With vdW-DF3-opt1, we obtain for TiRh7 [Fm-3m, No. 225] a bulk modulus B of 272 GPa. With r2SCAN, we obtain for Ca2LaCu [P4mm, No. 99] a basal-plane resistivity scaling figure of merit (ρ_0λ) of 19.28 10⁻¹⁶ Ω m² and a ρλ along the c-axis of 16.29 10⁻¹⁶ Ω m². Calculations on RhPdZnAl [P4mm, No. 99] with PET-OMat-S (machine-learned potential) yield a ΔH_f of -0.78 eV atom⁻¹. With vdW-DF-cx, we obtain for IrPtAl2 [Cmmm, No. 65] a ΔH_f of -0.93 eV atom⁻¹. Calculations on Pt2MgGa [P4/mmm, No. 123] with r2SCAN yield a basal-plane resistivity scaling figure of merit (ρ_0λ) of 13.41 10⁻¹⁶ Ω m² and a ρλ along the c-axis of 12.30 10⁻¹⁶ Ω m². Calculations on Cs2WO2S2 [C2/c] (-1.5% biaxial strain in the (001) plane) with r²SCAN+rVV10+SOC yield an atomic volume of 27.0 Å³ per atom. Calculations on Cu2CdSnS2Se2 [C2, No. 5] ((001) plane strained biaxially by -0.75%) with PET-OMAD-S (machine-learned potential) (remark: without LO-TO splitting) yield a highest phonon wavenumber at q = 0 (without LO–TO splitting) of 321 cm-1. Calculations on KH2N [Cm, No. 8] with HSE06 yield a computed minimum direct band gap of 3.349 eV. Calculations on TiTaMo6 [Amm2, No. 38] with PBEsol yield a bulk modulus B of 250 GPa. Calculations on Cu2O3 [Fdd2, No. 43] with PBEsol yield an atomic volume of 9.7 Å³ per atom. Calculations on Na3VS2Se2 [Cmm2, No. 35] with HSE06 yield a computed E_g of 2.73 eV. Calculations on GaAlNP [Cc] with HSE06 (remark: doubtful) yield a m_e* of 0.33 m_e. With PBEsol, we obtain for InAl2P2As [Imm2, No. 44] a Hill shear modulus of 38.53 GPa, a Young's modulus (Voigt–Reuss–Hill average) of 98.75 GPa, a Voigt-Reuss-Hill Poisson ratio ν_VRH of 0.281, an estimated Vickers hardness (empirical correlation) of 5.819 GPa and an aggregate compressional wave velocity V_P of 5.834 km/s. With SevenNet-0 (machine-learned potential), we obtain for InSn [P4/mmm, No. 123] (-1% strain applied along the [100] axis) an atomic volume of 27.7 Å³ per atom. With HSE06, we obtain for ordered Mg0.5Hg0.5S [I-42d, No. 122] a ΔH_f of -0.88 eV atom⁻¹. With PBEsol, we obtain for Sb2SO6 [C2/c] a lowest Γ-point phonon frequency excluding acoustic modes (imaginary reported as negative) of 56.02 cm-1, a mean high-frequency relative permittivity of 4.777 and an isotropically averaged refractive index n(λ → ∞) of 2.186. Calculations on Ba2SrGa2 [P-3m1, No. 164] with AM05 yield an average DOS within approximately ±0.2 eV of the Fermi level of 0.736 states/eV per atom. Calculations on KInRuH6 [P312, No. 149] with HSE06 yield an atomic volume of 12.9 Å³ per atom. Calculations on TaRu3RhAl3 [Amm2] with optB88-vdW yield an average DOS within approximately ±0.2 eV of the Fermi level of 0.300 states/eV per atom. With r2SCAN, we obtain for ordered W0.75Mo0.25Ge0.25Si1.75 [P4mm, No. 99] an atomic volume of 13.6 Å³ per atom. Calculations on Rb2LiTlI4 [P2/m] with AK13 yield a mean high-frequency relative permittivity of 2.882 and an isotropically averaged refractive index n(λ → ∞) of 1.698. With r²SCAN+D4, we obtain for zinc-blende AlAs [F-43m] (+2% biaxial strain in the (111) plane) a computed E_g of 1.67 eV. Experiment gives unstrained AlAs (F-43m) a band gap of 2.16 eV (298 K). With r²SCAN+SOC, we obtain for LaYPtPd [Amm2, No. 38] a ΔH_f of -1.08 eV atom⁻¹. Calculations on Ti2N [P63/mmc, No. 194] with SevenNet-0 (machine-learned potential) yield a lowest Γ-point phonon frequency excluding acoustic modes (imaginary reported as negative) of 69.53 cm-1.